{"formula": "tantalum rhodium carbide Ta2RhC", "sg": "R-3m", "xc": "DFT (r2SCAN)", "Ta 5d orbital occupancy per atom": 3.8, "barycentre of the filled part of the Ta 5d band referenced to the Fermi energy [eV]": -3.74, "Rh 4d orbital occupancy per atom": 8.3, "barycentre of the filled part of the Rh 4d band referenced to the Fermi energy [eV]": -2.86, "C 2p orbital occupancy per atom": 3.3, "barycentre of the filled part of the C 2p band referenced to the Fermi energy [eV]": -5.30}
{"formula": "La3Zn3Si2", "sg": "Cmcm", "xc": "DFT (r2SCAN)", "La 5d orbital occupancy per atom": 2.4, "barycentre of the filled part of the La 5d band referenced to the Fermi energy [eV]": -1.77, "La 4f orbital occupancy per atom": 0.1, "barycentre of the filled part of the La 4f band referenced to the Fermi energy [eV]": -1.47, "Zn 3d orbital occupancy per atom": 9.9, "barycentre of the filled part of the Zn 3d band referenced to the Fermi energy [eV]": -7.27}
{"formula": "scandium manganese boride Sc3MnB7", "sg": "Cmcm", "xc": "DFT (r2SCAN)", "Sc 3d orbital occupancy per atom": 1.8, "barycentre of the filled part of the Sc 3d band referenced to the Fermi energy [eV]": -2.85, "Mn 3d orbital occupancy per atom": 5.7, "barycentre of the filled part of the Mn 3d band referenced to the Fermi energy [eV]": -2.71, "B 2p orbital occupancy per atom": 2.6, "barycentre of the filled part of the B 2p band referenced to the Fermi energy [eV]": -4.33}
{"formula": "La-Pt-Ag compound La2Pt15Ag2", "sg": "R-3m", "xc": "DFT (r2SCAN)", "La 5d orbital occupancy per atom": 2.0, "barycentre of the filled part of the La 5d band referenced to the Fermi energy [eV]": -3.35, "La 4f orbital occupancy per atom": 0.2, "barycentre of the filled part of the La 4f band referenced to the Fermi energy [eV]": -2.17, "Pt 5d orbital occupancy per atom": 8.9, "barycentre of the filled part of the Pt 5d band referenced to the Fermi energy [eV]": -3.27}
{"formula": "magnesium zinc aluminum oxide Mg30ZnAlO32", "sg": "P4/mmm", "xc": "DFT (r2SCAN)", "Zn 3d orbital occupancy per atom": 10, "barycentre of the filled part of the Zn 3d band referenced to the Fermi energy [eV]": -9.55, "Al 3p orbital occupancy per atom": 0.7, "barycentre of the filled part of the Al 3p band referenced to the Fermi energy [eV]": -9.29, "O 2p orbital occupancy per atom": 5.5, "barycentre of the filled part of the O 2p band referenced to the Fermi energy [eV]": -7.51}
{"formula": "Cs6OCl4", "sg": "R-3c", "xc": "r2SCAN+rVV10", "Cs 5p orbital occupancy per atom": 6.0, "Cs 5p-band center vs. VBM (occupied states) [eV]": -8.64, "O 2p orbital occupancy per atom": 5.5, "O 2p-band center vs. VBM (occupied states) [eV]": -0.06, "Cl 3p orbital occupancy per atom": 5.8, "Cl 3p-band center vs. VBM (occupied states) [eV]": -3.30}
{"formula": "RbKHgZnAs2", "sg": "P3m1", "xc": "r2SCAN+rVV10", "Rb 4p orbital occupancy per atom": 6.0, "barycentre of the filled part of the Rb 4p band referenced to the Fermi energy [eV]": -12.28, "K 3p orbital occupancy per atom": 6.0, "barycentre of the filled part of the K 3p band referenced to the Fermi energy [eV]": -14.86, "Hg 5d orbital occupancy per atom": 9.9, "barycentre of the filled part of the Hg 5d band referenced to the Fermi energy [eV]": -7.92}
{"formula": "Sr2PdZn", "sg": "R3m", "xc": "r2SCAN+rVV10", "Pd 4d orbital occupancy per atom": 9.7, "barycentre of the filled part of the Pd 4d band referenced to the Fermi energy [eV]": -3.11, "Zn 3d orbital occupancy per atom": 10, "barycentre of the filled part of the Zn 3d band referenced to the Fermi energy [eV]": -7.47}
{"formula": "Cr-Rh-Pd compound Cr2Rh9Pd", "sg": "P4/mmm", "xc": "DFT (r2SCAN)", "Cr 3d orbital occupancy per atom": 4.8, "barycentre of the filled part of the Cr 3d band referenced to the Fermi energy [eV]": -2.36, "Rh 4d orbital occupancy per atom": 8.2, "barycentre of the filled part of the Rh 4d band referenced to the Fermi energy [eV]": -3.02, "Pd 4d orbital occupancy per atom": 9.2, "barycentre of the filled part of the Pd 4d band referenced to the Fermi energy [eV]": -3.45}
{"formula": "C17H12I2N2O2", "sg": "C2", "xc": "r2SCAN+rVV10", "N 2p orbital occupancy per atom": 3.2, "N 2p-band center vs. VBM (occupied states) [eV]": -5.83, "I 5p orbital occupancy per atom": 4.9, "I 5p-band center vs. VBM (occupied states) [eV]": -2.06}
{"formula": "Mg-Ag-Ga compound Mg5Ag4Ga4", "sg": "I4/m", "xc": "DFT (r2SCAN)", "Ag 4d orbital occupancy per atom": 9.8, "barycentre of the filled part of the Ag 4d band referenced to the Fermi energy [eV]": -5.70, "Ga 4s orbital occupancy per atom": 1.4, "barycentre of the filled part of the Ga 4s band referenced to the Fermi energy [eV]": -5.95, "Ga 4p orbital occupancy per atom": 2.5, "barycentre of the filled part of the Ga 4p band referenced to the Fermi energy [eV]": -3.72}
{"formula": "CaW2Si2C", "sg": "P4/mmm", "xc": "DFT (r2SCAN)", "W 5d orbital occupancy per atom": 5.1, "barycentre of the filled part of the W 5d band referenced to the Fermi energy [eV]": -3.40, "Si 3p orbital occupancy per atom": 3.1, "barycentre of the filled part of the Si 3p band referenced to the Fermi energy [eV]": -3.73, "C 2p orbital occupancy per atom": 3.3, "barycentre of the filled part of the C 2p band referenced to the Fermi energy [eV]": -4.68}